r2SCAN gives the (100) surface of C2 N1 Ti6 (No. 136) (5.0 Å film) a surface energy per unit area of 2.80 J/m².
r2SCAN+SOC gives the (100) surface of Ag1 Hf1 Nb1 (No. 129) (5.1 Å film) (remark: doubtful: it includes the strain energy of another functional's geometry) a surface energy per unit area of 2.02 J/m².
r2SCAN+SOC predicts that the (100) surface of Al2 Ga1 V5 (No. 139) (9.1 Å film) (remark: doubtful: it includes the strain energy of another functional's geometry) has a surface energy per unit area of 2.13 J/m².
PBEsol predicts that the (110) surface of Co2 Fe1 Ni2 (No. 107) (5.2 Å film) has a surface energy per unit area of 2.86 J/m².
HSE06 gives the (11-20) surface of C4 Mo2 Ta1 W1 (No. 156) (7.3 Å film) (remark: doubtful: it includes the strain energy of another functional's geometry) a surface energy per unit area of 3.60 J/m².
HSE06 predicts that the (010) surface of Cu1 Mn1 Pt3 (No. 63) (9.2 Å film) (remark: not the ground state; doubtful: it includes the strain energy of another functional's geometry) has a surface energy per unit area of 1.71 J/m².
r2SCAN gives the (010) surface of Cu1 Ge2 P3 (No. 9) (5.7 Å film) a surface energy per unit area of 0.94 J/m².
PET-OMat-S (machine-learned potential) gives the (110) surface of Ni2 Rh1 Sc3 (No. 123) (4.4 Å film) a surface energy per unit area of 1.24 J/m².
MS0 gives the (001) surface of N3 Ti2 Zr2 (No. 12) (15.3 Å film) (remark: doubtful: it includes the strain energy of another functional's geometry) a surface energy per unit area of 2.05 J/m².
r2SCAN predicts that the (001) surface of Al8 Cr1 (No. 139) (7.8 Å film) has a surface energy per unit area of 1.22 J/m².
r2SCAN+SOC predicts that the (110) surface of Ba2SrMg (P4mm) (12.0 Å film) (remark: doubtful: it includes the strain energy of another functional's geometry) has a surface energy per unit area of 0.37 J/m².
PBEsol gives the (11-20) surface of Cu2 Ni2 Ru1 (No. 166) (8.9 Å film) a surface energy per unit area of 2.49 J/m².
optPBE-vdW gives the (10-10) surface of Co3 Fe1 Y2 (No. 194) (8.8 Å film) (remark: doubtful: it includes the strain energy of another functional's geometry) a surface energy per unit area of 1.44 J/m².
vdW-DF-C09 gives the (110) surface of Nb1 Ru2 Zr1 (No. 225) (9.0 Å film) (remark: doubtful: it includes the strain energy of another functional's geometry) a surface energy per unit area of 2.42 J/m².
PBEsol gives the (110) surface of TiRhCuSn (F-43m) (4.4 Å film) a surface energy per unit area of 1.55 J/m².
HSE06 gives the (110) surface of Cr2 Fe1 Se4 (No. 12) (17.0 Å film) (remark: doubtful: it includes the strain energy of another functional's geometry) a surface energy per unit area of 0.52 J/m².
PBEsol gives the (100) surface of CaPtAl (P4/nmm) (6.3 Å film) a surface energy per unit area of 1.14 J/m².
PBEsol predicts that the (001) surface of Br1 Cs1 O4 (No. 141) (11.1 Å film) has a surface energy per unit area of 0.08 J/m².
PBEsol gives the (110) surface of Ni1 Ta1 Ti2 (No. 123) (4.2 Å film) a surface energy per unit area of 2.18 J/m².
PBEsol gives the (100) surface of Au1 In1 Sr1 (No. 62) (7.7 Å film) a surface energy per unit area of 0.86 J/m².
optB86b-vdW gives the (110) surface of Ru1 Ta5 (No. 12) (9.2 Å film) (remark: doubtful: it includes the strain energy of another functional's geometry) a surface energy per unit area of 3.18 J/m².
r2SCAN gives the (101) surface of Cu2 La2 Mg1 (No. 127) (5.2 Å film) a surface energy per unit area of 1.02 J/m².
PET-MAD-S 1.6 (machine-learned potential) gives the (101) surface of Sc1 Zn3 Zr2 (No. 123) (12.4 Å film) a surface energy per unit area of 1.88 J/m².
HSE06 gives the (11-20) surface of BaSrCl4 (R-3m) (5.0 Å film) a surface energy per unit area of 0.21 J/m².